{"formula": "(101)-oriented alpha-cristobalite SiO2 with 4.9 Q3 Si-OH surface sites per nm²", "case": "band of the O-H stretch of weakly hydrogen-bonded OH bonded to Si (4 modes per cell) at the reacting site before the step O-H* + MoOCl4 → O-MoOCl3* + HCl, 1.6 nm² cell", "xc": "rev-vdW-DF2", "remark": "such values missed their lab check in r2SCAN+rVV10", "intensity-weighted mean harmonic frequency [cm^-1]": 3538}
{"formula": "dimerized Si(100)-(2×1) slab with one Si–OH and one Si–H bond per dimer (all Si–OH on the same side of the row)", "case": "band of the O-H stretch of OH bonded to Si (one mode per cell) at the reacting site after the step O-H* + HfCl4 → O-HfCl3* + HCl, 1.2 nm² cell", "xc": "PBEsol", "remark": "the product may have lower forms", "harmonic vibrational wavenumber ν̃ [cm^-1]": 3688}